Computed values

Crystal  Symmetry  Case  Method  Remark  Highest Γ-point phonon frequency [cm⁻¹]
S2 Sb2 Se1  R-3m  at p = 3 GPa  rVV10  without LO-TO splitting  273
W3TiSi8  P4/mmm  -  PET-OMAD-S (machine-learned potential)  without LO-TO splitting  420
Cs2 F4 O2 Os1  C2/m  uniaxially strained by -2.4% along [001]  PBEsol  without LO-TO splitting  928
Cd1 Co2 P2  I4/mmm  (100) in-plane biaxial strain of +1.5%, no out-of-plane cell relaxation  r2SCAN  without LO-TO splitting  417